## near-interfacial C_i defect in the SiO₂-on-4H-SiC(11̄00) structure, 0.9 Å into the 4H-SiC from interface 1, bonded to 3 C at charge +2, bonded to 3 C + 1 Si at charge -4
DFT-HSE06 results
remark: one site in one model; includes a wider rearrangement of the stack; the defect moves or rebonds away from this site; this method missed its lab check
ε(+2/+1) − E_VBM, 4H-SiC: 0.54 eV
+2/+1 charge-transition level with respect to the 4H-SiC CBM, positive below it: 2.59 eV
defect level (+2/+1) above EV of a-SiO₂: 2.69 eV
trap level (+2/+1) below EC of a-SiO₂: 4.78 eV
ε(+1/0) − E_VBM, 4H-SiC: 1.58 eV
+1/0 charge-transition level with respect to the 4H-SiC CBM, positive below it: 1.55 eV